Simulation summary

bare Ru(0001) surface, reaction Si(nPr)(OMe)3 → Si(nPr)(OMe)2* + OMe* (Si(nPr)(OMe)3 = trimethoxy(propyl)silane), 1.01 nm² supercell; RPBE//r2SCAN+rVV10 (remark: not checked against measurements); ΔE_rxn (separated reactants → adsorbed products, surface annealed): 0.44 eV
initially bare Si(100), with buckled dimers (p(2×2)), after adding 13.5 F per nm², one impact of a neutral 25 eV Ar atom, incident along the normal, aimed at a point 0.1 Å from the highest Si atom, on a line that passes 1.30 Å from F 0.8 Å above the top and 1.50 Å from F 0.6 Å above the top, slab at 0 K, depths below the host's highest atom, negative above it; r2SCAN molecular dynamics (remark: one trajectory, not a mean); projectile KE after 1.2 fs: 25.03 eV; projectile KE after 7.1 fs: 24.86 eV; projectile KE after 13.1 fs: 23.13 eV; projectile KE after 19.6 fs: 15.39 eV; projectile KE after 24.7 fs: 5.39 eV; projectile KE after 36.4 fs: 0.89 eV
an isolated pair of neutral Si and I atoms, lowest electronic state found, classical scattering by the repulsive part of the potential, Si striking I at rest, by laboratory energy; scalar-relativistic r2SCAN (remark: not checked against measurements); Sn at 122 eV: 159 eV Å²; Sn at 366 eV: 274 eV Å²; Sn at 1221 eV: 463 eV Å²; Sn at 3664 eV: 655 eV Å²
α-quartz silica [P3_221], F-vacancy pair (F_O–V_O), ground-state configuration in each charge state; HSE06 (remark: not checked against measurements); relaxation volume in charge state 0: -2.1 Å^3
Cu [Fm-3m], free-standing 1.24 nm thick (111) film, 6 atomic layers, 300 K, current along [1-21]; RPBE on rescaled r2SCAN geometries (remark: not checked against measurements); ballistic conductance per width G/W at -0.2 eV relative to the Fermi level: 16.8 G₀/nm; ballistic conductance per width G/W at -0.1 eV relative to the Fermi level: 17.2 G₀/nm; ballistic conductance per width G/W at +0.1 eV relative to the Fermi level: 17.8 G₀/nm; ballistic conductance per width G/W at +0.2 eV relative to the Fermi level: 18.1 G₀/nm
tetragonal Al4Ca [I4/mmm], Al monovacancy (V_Al), Al sublattice, 4d sites; PBEsol + dilute-defect thermodynamics (remark: not checked against measurements; a host atom left its site as it relaxed); effective defect formation energy in the stoichiometric compound at low temperature: 0.43 eV
AlH(CH3)2 + HCOOH → AlH(HCOO)(CH3) + CH4 (gas-phase protonolysis); ωB97X-D3(BJ); ΔS_rxn at 298 K and 1 bar: -48.1 J/(mol K); ΔZPE of reaction: 3.2 kJ/mol
Cu2O(100) with 5.6 bridging OH per nm² (a model of copper's native oxide), reaction Hf(MeCp)2Me(OMe) → Hf(MeCp)2(OMe)* + Me* (Hf(MeCp)2Me(OMe) = methoxo(methyl)bis(methylcyclopentadienyl)hafnium), 1.43 nm² cell; r2SCAN+rVV10 (remark: this method missed its lab check on barriers); activation energy from the adsorbed state: 1.08 eV; ETS relative to the separated reactants: -0.14 eV
ionizing electron–CF3CH2OH collision in the gas phase that yields the CF3 cation, a neutral CH2OH fragment and 2 free electrons, parent molecule: 2,2,2-trifluoroethanol; ωB97M-V//ωB97X-D3(BJ); 0 K thermochemical threshold energy: 13.03 eV
isolated Ir adatom at an Ge-alloyed B-type step edge on Ir(111) (Ge in alternate edge sites); transition-state theory on RPBE with r2SCAN+rVV10's prefactor (remark: the same calculation in r2SCAN+rVV10 missed its lab check on barriers; the adatom is metastable, as it's lower once it enters or rearranges the surface; the added element's arrangement is assumed); step-edge diffusion hop rate per path along the lower side of the step at 25 °C: 0.0034 s⁻¹; step-edge diffusion hop rate per path along the lower side of the step at 100 °C: 3.3 s⁻¹; step-edge diffusion hop rate per path along the lower side of the step at 250 °C: 8700 s⁻¹; step-edge diffusion hop rate per path along the lower side of the step at 400 °C: 680000 s⁻¹
[Zn(C6H6O7)(H2O)3] = [Zn(C6H5O7)(H2O)3]⁻ + H⁺ in aqueous solution, ligand, in any protonation state: citrate; ωB97M-V/SMD//B3LYP-D4 with 12 explicit outer waters (remark: this method missed its lab check; the method's mean absolute error on like measurements is 1.6 log units); negative base-10 logarithm of the acid dissociation constant at 25 °C: 3.4; ΔrG° at 25 °C: 19.1 kJ/mol
SiCl3F adsorbed at the Ru/Si-terminated (110) face of CsCl-type RuSi; optB88-vdW//rev-vdW-DF2 (remark: the same calculation in rev-vdW-DF2 missed its lab check on binding energies); harmonic Gibbs free energy of adsorption at 10 Pa and 200 °C: 0.71 eV; harmonic Gibbs free energy of adsorption at 10 Pa and 300 °C: 0.95 eV; harmonic Gibbs free energy of adsorption at 10 Pa and 400 °C: 1.18 eV
alpha-alumina, Zn incorporated on the Al sublattice (Zn_Al), defects of charge -1 at 1×10²⁰ cm⁻³, no scattering by free electrons or holes, mean over crystal directions; r2SCAN + T-matrix and Boltzmann transport (remark: this method missed its lab check on dopants that give free carriers); κL (300 K, defect mass perturbation only): 35.0 W/mK
interstitial H in amorphous In-Zn oxide (In:Zn = 1:1), charge +1, as a hydroxyl whose O is bonded to Zn at 1.99 Å, In at 2.15 Å, In at 2.22 Å, with the next O 1.66 Å from H; r2SCAN (remark: a learned potential made the glass; this method's wavenumbers just missed their lab check); harmonic O–H bond-stretching wavenumber: 3150 1/cm; O-H bond length: 0.995 Å; QB(H): 0.62 e
W native oxide, modeled as a-WO3 with 4.1 OH/nm², reaction C2H3O2* + H* → AcOH at a full inhibitor layer of acetic acid (bound by AcOH + OH* → C2H3O2* + H2O; 3.4 per nm²), 1.46 nm² supercell; transition-state theory on rev-vdW-DF2//r2SCAN+rVV10 (remark: r2SCAN+rVV10 missed its lab check on layers' densities and losses; one patch of a glass that a learned potential made); Arrhenius activation energy for desorption of the gaseous product at 250 °C: 0.56 eV; log10(k_des/s⁻¹) of the gaseous product at 250 °C: 12.9
a shorted capacitor of polar (Pca21) Hf0.5Zr0.5O2 (001) between Mo(110) electrodes, 8 cation planes thick, ordered alloy, bcc Mo strained to fit the film, abrupt single-domain model, polarization counted from cubic fluorite, with Ta in place of all the outermost cations and 1/2 O added for each outermost cation at its top interface, polarized away from the top interface; r2SCAN+rVV10 (remark: not checked against measurements); zero-field OOP polarization of the mid-film geometry (ref. cubic fluorite): 48.7 μC cm⁻²; D at the film center: 47.3 μC cm⁻²; out-of-plane strain εzz in the middle of the film (vs. bulk at the same in-plane lattice constants): 0.0 %; mean cation–anion relative polar displacement along the plane normal in the bulk: 0.29 Å